Simulation summary

| Formula | Space group | Method | Remark | Energy of mixing from SnS2 and NbS2 in the P-3m1 structure [meV/atom] |
|---|---|---|---|---|
| Sn$_3$NbS$_8$ | P$\bar{3}$m1, No. 164 | rVV10 | doubtful: the cell and its end members may not have kept one structure | 49.23 |
| NbSnS4 | P2/m | r2SCAN+rVV10 | doubtful: it includes the strain energy of another functional's geometry | 67.53 |
| SnNb$_3$S$_8$ | P$\bar{3}$m1, No. 164 | optPBE-vdW | doubtful: the cell and its end members may not have kept one structure | 60.34 |